Calculated properties

[r2SCAN] monoclinic MgZnSi2N4 (P2_1, No. 4), neutral antisite Si on the N sublattice (SiN) (site 2 of 4), 32-atom cell, μi = μi(pure element) (remark: doubtful: it includes the strain energy of another functional's geometry): defect formation energy = 6.32 eV
[PBE] 4H-Ge (P6_3/mmc, No. 194), neutral single vacancy (VGe) (site 2 of 2), 32-atom cell, μi = μi(pure element): defect formation energy = 2.17 eV
[vdW-DF] Mg2PtO4 (Imma), neutral O vacancy (next to 2 Mg and 2 Pt), 28-atom cell, from the pure elements (remark: doubtful: it includes the strain energy of another functional's geometry): defect formation energy = 3.11 eV
[r2SCAN+rVV10] tetragonal BaCaTi2O6 (P4mm, No. 99), neutral O vacancy defect (VO) (site 3 of 4), 30-atom cell, μi = μi(pure element) (remark: doubtful: it includes the strain energy of another functional's geometry): defect formation energy = 6.01 eV
[RPBE] trigonal Cd3ZnS4 (P3m1, No. 156), neutral Cd vacancy defect (VCd) (site 2 of 3), (0001) biaxial strain ε = -2.4% (indexed on the ordered crystal's axes), 32 atoms per cell, elemental reference states (remark: doubtful: it includes the strain energy of another functional's geometry): defect formation energy = 2.28 eV
[PBEsol] rhombohedral Mg2In3AlO8 (R-3m, No. 166), neutral antisite In on the Mg sublattice (InMg), 28-atom cell, μi = μi(pure element): defect formation energy = 3.53 eV
[PW91] Li4ZnCd3As4 (P-43m), neutral As vacancy, 24-atom cell, from the pure elements (remark: doubtful: it includes the strain energy of another functional's geometry): defect formation energy = 2.40 eV
[MACE-MPA-0 (machine-learned potential)] trigonal Ga2NP (P3m1, No. 156), neutral Ga vacancy defect (VGa) (next to 1 N), 36-atom cell, μi = μi(pure element): defect formation energy = 1.96 eV
[PET-MAD-S 1.6 (machine-learned potential)] monoclinic In6PAs4Sb (Pm, No. 6), neutral antisite In on the As sublattice (InAs) (site 4 of 4), 24-atom cell, μi = μi(pure element): defect formation energy = 2.23 eV
[PET-OMat-S (machine-learned potential)] monoclinic In5Al3N8 (Cm, No. 8), neutral In vacancy defect (VIn) (site 3 of 5), 32-atom cell, μi = μi(pure element): defect formation energy = 5.72 eV
[r2SCAN] infinite-layer CaCuO2, neutral antisite Ca on the Cu sublattice (CaCu), 32-atom cell, μi = μi(pure element): defect formation energy = -2.71 eV
[PET-OMat-S (machine-learned potential)] cubic Ti3Sb (Pm-3n, No. 223), neutral antisite Ti on the Sb sublattice (TiSb), titanium-rich, 32 atoms/cell: defect formation energy = 0.12 eV
[vdW-DF2] Hf3TiS8 (P2/m), neutral S vacancy (site 1 of 3), 24-atom cell, from the pure elements (remark: doubtful: it includes the strain energy of another functional's geometry): defect formation energy = 3.11 eV
[PBE] trigonal Hf2ZrCN2 (P3m1, No. 156), neutral antisite Hf on the Zr sublattice (HfZr), 24-atom cell, μi = μi(pure element): defect formation energy = 0.03 eV
[PW91] ScPb2TaO6 (Amm2), neutral O interstitial, 30-atom cell, from the pure elements (remark: doubtful: it includes the strain energy of another functional's geometry): defect formation energy = 0.95 eV
[PET-MAD-S 1.6 (machine-learned potential)] monoclinic W2Mo2Ge3Si5 (Pm, No. 6), neutral antisite Ge on the Mo sublattice (GeMo) (next to 3 Ge and 7 Si), 24-atom cell, μi = μi(pure element): defect formation energy = 5.04 eV